Calculations on N2OTaY (space group Pmc21) with DFT-HSE06 yield a reciprocal of the direction-averaged inverse hole effective mass of 0.870 m0, a Voigt–Reuss–Hill shear modulus of 74.02 GPa, an E_VRH of 195.8 GPa, an isotropic Poisson ratio (VRH) of 0.323, a longitudinal wave speed c_L in a polycrystal of 5.926 km s⁻¹ and a transverse wave speed c_T in a polycrystalline solid of 3.033 km s⁻¹. Calculations on HfZrNb2N4 (space group C2/m) with DFT-HSE06 yield an enthalpy of formation of -1.47 eV per atom. With DFT-HSE06, we obtain for the (010) La3NSeTe surface (space group P21/m) (film thickness 4.2 Å) (remark: doubtful: it includes the strain energy of another functional's geometry) a surface formation energy of 0.68 J/m². Calculations on the (11-20) surface of Ti4AuGaC2 (space group P-6m2) (4.6 Å film) with DFT-PBEsol yield an E_vac − E_F of 3.76 eV. Calculations on the (10-10) facet of PtNi5 intermetallic (space group P-3m1) (film thickness 8.9 Å) with DFT-HSE06 yield a N(E) within ~0.2 eV of E_F of 0.245 states/eV per atom, a spin polarization near the Fermi level of 3.53 % and a largest local magnetic moment (spin contribution) of 1.203 μ_B. With DFT-r2SCAN, we obtain for a neutral cadmium vacancy defect (VCd) (site 2 of 2) in MgCd2Zn4O7 (magnesium cadmium zinc oxide) (space group Cm) (42-site supercell) a net spin magnetization integrated over the cell of 2 μ_B and a largest local magnetic moment (spin contribution) of 0.105 μ_B. Calculations on a carbon substitutional on phosphorus (CP) in B4N3P (space group Amm2) (1 of 8 replaced) with MACE-MPA-0 (machine-learned potential) yield a substitution energy E_sub of -2.17 eV. Calculations on Ag substituting for Cu in quadruple perovskite SrFe4Cu3O12 (space group Im-3) (1 in 6) with DFT-r2SCAN (remark: doubtful) yield a substitution energy E_sub of 1.55 eV. With r2SCAN+D3(BJ)-ATM, we obtain for Zn substituting for Cu in Cs5CuO2Te (space group P4/mmm) (1 in 4) (remark: doubtful: it includes the strain energy of another functional's geometry) a substitution energy E_sub of 0.18 eV. Calculations on a neutral palladium vacancy defect (VPd) (next to 11 Au and 1 Pd) in Pd3Au13 intermetallic (space group Amm2) (32-site supercell) with DFT-r2SCAN yield a N(E) within ~0.4 eV of E_F of 0.291 states/eV per atom. With DFT-r2SCAN, we obtain for MgZnGa intermetallic (space group C2/m) a N(E) within ~0.4 eV of E_F of 0.284 states/eV per atom. With MS-PBEl, we obtain for a phosphorus substitutional on antimony (PSb) (site 2 of 3) in Al2AsSb (space group Cm) (1 of 8 replaced) a N(E) within ~0.4 eV of E_F of 0.281 states/eV per atom. Calculations on cubic inverse perovskite Ca3GeO with optPBE-vdW yield a theoretical electronic gap between occupied and empty levels of 0.021 eV. Calculations on a neutral La vacancy in La2PdZn4Ga3 (space group P-4m2) (30-atom cell, from the pure elements) with r2SCAN+SOC (remark: doubtful: it includes the strain energy of another functional's geometry) yield a ΔE_f of 4.19 eV. Calculations on LiAg3ZrSe4 (lithium silver zirconium selenide) (space group P-43m) with SevenNet-0 (machine-learned potential) yield an enthalpy of formation of -0.67 eV per atom. With MS-PBEl, we obtain for an indium substitutional on scandium (InSc) in Sc2Zr3N4 (scandium zirconium nitride) (space group P-3m1) (1 of 8 replaced) a N(E) within ~0.4 eV of E_F of 0.347 states/eV per atom. Calculations on KMnF3 (space group I4/mcm) with DFT-r2SCAN (remark: not the ground state; doubtful: it includes the strain energy of another functional's geometry) yield an enthalpy of formation of -3.02 eV per atom. Calculations on Ca substituting for V in YVO4 (space group I41/amd) (1 in 6) with DFT-r2SCAN yield an average nearest-neighbor distance at the 4-coordinate dopant site of 2.240 angstrom and a per-atom volume change ΔV/V_0 of 1.884 %. Calculations on a boron substitutional on carbon (BC) (2-fold site) in C4CuK3N4 (space group R3c) (1 of 8 replaced) with DFT-PBEsol yield a net spin magnetization integrated over the cell of 1 μ_B and a largest local magnetic moment (spin contribution) of 0.174 μ_B. Calculations on Ag2BeSiTe4 (space group I-4) with LAK yield a reciprocal of the direction-averaged inverse hole effective mass of 0.307 m0 and a median ħω of optical transitions of 4.301 eV. With r2SCAN+rVV10, we obtain for a bismuth substitutional on selenium (BiSe) in PtSe2TaTe2 (space group P-3m1) (1 of 8 replaced) a cell length a of 3.738 angstrom, a lattice constant c of 12.22 angstrom, an average nearest-neighbor distance at the 3-coordinate dopant site of 2.721 angstrom and a per-atom volume change ΔV/V_0 of 0.451 %. Calculations on a two-dimensional structure of PtS2Se2Sn (space group Cm) (2L) with HISS (remark: doubtful) yield a CBM depth below vacuum of 4.34 eV. With MACE-MPA-0+D3(BJ) (machine-learned potential), we obtain for an arsenic substitutional on selenium (AsSe) in Bi3SbSeTe5 (space group R3m) (1 of 4 replaced) a substitution energy E_sub of 1.00 eV. Calculations on V substituting for Zn (site 1 of 3) in Cd3HgZn3Te7 (space group R3m) (1 in 9) with DFT-PBEsol (remark: doubtful: the moment doesn't fit the electron count, so bands are partly filled on this k-mesh) yield a theoretical maximum gap around the Fermi energy of 0.299 eV and a theoretical electronic gap between occupied and empty levels of 0.000 eV. Calculations on a neutral hafnium vacancy defect (VHf) in HfZnGa2 intermetallic (space group P4/mmm) (32-site supercell) with DFT-r2SCAN yield a N(E) within ~0.4 eV of E_F of 0.280 states/eV per atom. With DFT-r2SCAN, we obtain for an iron substitutional on rhodium (FeRh) (next to 3 Pt, 6 Rh and 3 Ru) in Ru7Rh2Pt5 intermetallic (space group P3m1) (doped with 25% iron) (remark: doubtful) a net spin magnetization integrated over the cell of 2.281 μ_B. Calculations on the (100) surface of Zr3Cr2N5 (space group C2/m) (4.4 Å film) with DFT-PBEsol yield a N(E) within ~0.2 eV of E_F of 0.444 states/eV per atom, a spin polarization near the Fermi level of -39.47 % and a largest local magnetic moment (spin contribution) of 1.127 μ_B. With DFT-PBEsol, we obtain for RbKPtTe2 (rubidium potassium platinum telluride) (space group Imm2) a volume of 33.0 Å³ per atom. With DFT-HSE06, we obtain for the (010) surface of TiVO4 (space group Pmc21) (8.7 Å film) a theoretical band gap of 2.39 eV. With DFT-HSE06, we obtain for CuHgF5 (copper mercury fluoride) (space group P-1) a theoretical electronic gap between occupied and empty levels of 2.195 eV and a largest local magnetic moment (spin contribution) of 1.191 μ_B. Calculations on a (110) thin film of Hf3RuPd2 intermetallic (approx. thickness 9 Å, Cu instead of the outermost Pd) with DFT-PBEsol yield a mean nearest-neighbor separation of 2.689 angstrom, a thickness between the outermost atoms of 6.943 angstrom and a nearest-neighbor distance between a substituted site and the rest of the film of 2.673 angstrom. Calculations on a (001) thin film of Ta2Pt4Ni3 intermetallic (around 8 Å in thickness, indices relative to the ordered structure's axes) with DFT-PBEsol yield a N(E) within ~0.2 eV of E_F of 0.985 states/eV per atom.